First-principles data

NaAgO (F4̄3m), (110) slab, slab thickness = 6.0 Å | r2SCAN meta-GGA | electron affinity: 3.31 eV
Ga₅AlN₆ (P31m), (101̄0) slab, slab thickness = 9.6 Å | r2SCAN meta-GGA | electron affinity: 3.78 eV
Sn3GeS4Se4, sheet | DFT-LDA (remark: doubtful) | electron affinity: 5.81 eV
HfMoN₂O₂ (C2/m), (110) slab, slab thickness = 11.2 Å | r²SCAN+rVV10 | electron affinity: 4.48 eV
wurtzite aluminum antimonide (P6₃mc), (101̄0) slab, slab thickness = 7.6 Å | DFT (PBE) | electron affinity: 3.82 eV [lab value: AlSb (F-43m): electron affinity 3.64 eV]
SnPtSe₄ (P2/c), isolated sheet, 2 monolayers | r²SCAN+rVV10 | electron affinity: 4.87 eV
Cd5S4Se (R3m), (11-20) surface, 6.2 Å film | r2SCAN meta-GGA | electron affinity: 3.96 eV
CdZn₃O₄ (P3m1), (112̄0) slab, slab thickness = 5.0 Å | DFT-LDA | electron affinity: 5.06 eV
SiO2, (110) film, about 11 Å thick, with Se for the outermost O | HSE06 hybrid DFT | electron affinity: 3.49 eV
GeSiC2 (I-42d), (110) surface, 9.5 Å film, hydrogen-capped | DFT (PBE) | electron affinity: 2.63 eV
scandium aluminate (ScAlO₃) (R3c), (112̄0) slab, slab thickness = 10.1 Å | DFT (PBEsol) | electron affinity: 2.77 eV
InGaTe₂, isolated sheet | DFT (PBEsol) (remark: doubtful) | electron affinity: 3.97 eV
BaGa₂As₂ (P2₁/c), (010) slab, slab thickness = 15.2 Å | DFT (PBE) | electron affinity: 3.56 eV
Y₄InN₅ (Immm), (010) slab, slab thickness = 9.7 Å | optB88-vdW | electron affinity: 2.92 eV
Al₂NP (P4̄m2), (100) slab, slab thickness = 12.4 Å | PBEsol+D3 | electron affinity: 4.22 eV
SiCO4 (C2221), (110) surface, 13.3 Å film | PBE+D3(BJ) | electron affinity: 5.27 eV